Computed values

At the r²SCAN on r²SCAN+rVV10 geometries level, a free-standing (101) film of 5 cation layers cut from tetragonal (P42/nmc) Hf0.5Zr0.5O2 (indexed on a 3.6 × 3.6 × 5.2 Å cell, Hf and Zr in alternate planes, with 4 × (O replaced by NH) on each face per 45 Å² cell) (remark: not checked against measurements; sensitive to the arrangement of H) shows a magnitude of the difference between its faces' vacuum levels of 0.03 eV.
According to r²SCAN on r²SCAN+rVV10 geometries, the 4-cation-layer rutile (P42/mnm) GeO₂(110) slab in vacuum ((2×1) surface cell of 36 Å², 4 HF adsorbed per side) (remark: not checked against measurements; some molecules are loosely bound and turn easily; sensitive to the arrangement of H) has a magnitude of the difference between its faces' vacuum levels of 0.01 eV.
At the r²SCAN on r²SCAN+rVV10 geometries level, a free-standing (110) film of 10 cation layers cut from rock salt (Fm-3m) AlN (2×2 cell, with 5 H2O taken up on each face per 46 Å² cell) (remark: not checked against measurements; some molecules are loosely bound and turn easily; sensitive to the arrangement of H) shows a magnitude of the difference between its faces' vacuum levels of 0.00 eV.